First-principles data

[DFT (r2SCAN)] tetragonal Cd1 S5 Zn4 (#82), temperature: 300: κ_L along c at 300 K (r2SCAN-BTE) = 13.41 W/m-K
[DFT (r2SCAN)] cubic Bi1 La1(100) surface (#225): E_surf = 0.5 J/m2